At the r2SCAN+rVV10 level, SiH2Me2 adsorbed on α-cristobalite SiO2(101) with 4.9 single silanols per nm² (adsorbed without dissociation, 0.61/nm²) shows a surface distortion energy of 0.05 eV, a distortion energy of the adsorbate, E_dist,ads of 0.02 eV, an adsorbate-surface interaction energy relative to the deformed fragments of -0.46 eV and a ΔEc,nl on adsorption (nonlocal dispersion term) of -0.22 eV.
According to r2SCAN+rVV10, SnCl4 on beta-Si3N4 (0001) having 6.0 NH2/nm² plus 6.0 NH/nm² (adsorbed without dissociation, 0.67/nm²) has a surface distortion energy of 0.78 eV, a distortion energy of the adsorbate, E_dist,ads of 1.60 eV, an adsorbate-surface interaction energy relative to the deformed fragments of -3.55 eV, a ΔEc,nl on adsorption (nonlocal dispersion term) of -0.43 eV, a ΔZPE of adsorption of 0.02 eV and a highest harmonic ν̃ of the adsorbate of 364 1/cm.